Simulation summary

PET-OMAD-S (machine-learned potential) run on trigonal Zr₃HfCN₃ [#156] finished: G_VRH = 144.8 GPa, Young's modulus (Voigt–Reuss–Hill average) = 357.2 GPa, single-crystal elastic constant C11 = 427.7 GPa, single-crystal elastic constant C12 = 141.8 GPa, single-crystal elastic constant C13 = 98.25 GPa, single-crystal elastic constant C33 = 474.7 GPa
DFT (r2SCAN) run on cubic Ba₆N₂AsP [#225] (remark: doubtful: the gap is so narrow that the bands may be inverted) finished: directional harmonic mean hole mass ⟨1/mh*⟩⁻¹ = 0.430 m0